{"formula": "tantalum nitride Ta2N", "sg": "P-3m1", "case": "random substitution of tantalum by ruthenium, concentration 18% on the tantalum sublattice, 12.1 per 100 sites overall", "xc": "DFT (PBEsol)", "theoretical density [g/cm³]": 14.8, "(V − V_perfect)/V_perfect at equal number of lattice sites (uncertainty ≥ 0.5 pp) [%]": -2.0}
{"formula": "titanium nitride TiN", "sg": "Fm-3m", "case": "random substitution of nitrogen by fluorine, concentration 24% on the nitrogen sublattice, 12.0 per 100 sites overall", "xc": "DFT (PBEsol)", "theoretical density [g/cm³]": 5.29, "(V − V_perfect)/V_perfect at equal number of lattice sites (uncertainty ≥ 0.5 pp) [%]": 6.1}
{"formula": "amorphous In-Ga-Sn-Zn oxide (In:Ga:Sn:Zn = 2:1:1:2)", "xc": "DFT (r2SCAN)", "remark": "a learned potential made the glass; this method missed its lab check", "density [g/cm³]": 6.36}
{"formula": "solid Dy(bipy)(hfac)3", "case": "molecular crystal, P21/c, Z = 8 (primitive cell), ordered model of the disordered structure", "xc": "rev-vdW-DF2", "crystal density [g/cm³]": 2.088, "lattice parameter (unique axis) [Å]": 18.721}
{"formula": "m-phase ZrO2 (P21/c) containing strontium at 3.12% and niobium at 6.25% of all cations", "case": "no applied stress, one SQS realization with cell contents Zr29Nb2SrO64", "xc": "r2SCAN+rVV10", "calculated density [g/cm³]": 5.834, "effective polar phonon frequency ω_eff [cm-1]": 339}
{"formula": "Cu", "sg": "Fm-3m", "case": "random substitution of copper by argon, 5.8 for every 100 atomic sites of the perfect crystal", "xc": "DFT (PBEsol)", "remark": "the lattice partly rebuilt itself on relaxing; a cell changed shape, which a film might not allow", "theoretical density [g/cm³]": 8.23, "(V − V_perfect)/V_perfect at equal number of lattice sites (uncertainty ≥ 0.5 pp) [%]": 11.4}
{"formula": "polar o-HfO2 with 18.8% of the cations replaced by Pr and 4.69% of the O sites left vacant as compensation", "case": "no applied stress, one SQS realization with cell contents Hf26Pr6O61", "xc": "r2SCAN+rVV10", "remark": "the polar phase is strongly distorted", "calculated density [g/cm³]": 9.601, "effective polar phonon frequency ω_eff [cm-1]": 277}
{"formula": "Ru", "sg": "P63/mmc", "case": "randomly placed Mo atoms on Ru sites, 3.1 per 100 lattice sites", "xc": "DFT (PBEsol)", "theoretical density [g/cm³]": 12.6, "(V − V_perfect)/V_perfect at equal number of lattice sites (uncertainty ≥ 0.5 pp) [%]": 0.4}
{"formula": "solid CB4F6O (SMILES [O+]#C[B-](B(F)F)(B(F)F)B(F)F)", "case": "molecular crystal, space group P21/c, 8 formula units per primitive cell", "xc": "rev-vdW-DF2", "crystal density [g/cm³]": 1.861, "lattice parameter (unique axis) [Å]": 11.201, "lowest zone-centre optical phonon wavenumber [cm-1]": 20}
{"formula": "Al", "sg": "Fm-3m", "case": "random substitution of aluminum by zirconium, 2.9 for every 100 atomic sites of the perfect crystal", "xc": "DFT (PBEsol)", "theoretical density [g/cm³]": 2.92, "(V − V_perfect)/V_perfect at equal number of lattice sites (uncertainty ≥ 0.5 pp) [%]": 1.1}
{"formula": "Al3Sc", "sg": "Pm-3m", "case": "randomly placed Sb atoms on Al sites, 12.0 per 100 lattice sites, or 16% of the Al sites", "xc": "DFT (PBEsol)", "theoretical density [g/cm³]": 3.93, "(V − V_perfect)/V_perfect at equal number of lattice sites (uncertainty ≥ 0.5 pp) [%]": 7.0}
{"formula": "Mo", "sg": "Im-3m", "case": "random substitution of molybdenum by ruthenium, 12.0 for every 100 atomic sites of the perfect crystal", "xc": "DFT (PBEsol)", "theoretical density [g/cm³]": 10.7, "(V − V_perfect)/V_perfect at equal number of lattice sites (uncertainty ≥ 0.5 pp) [%]": -1.3}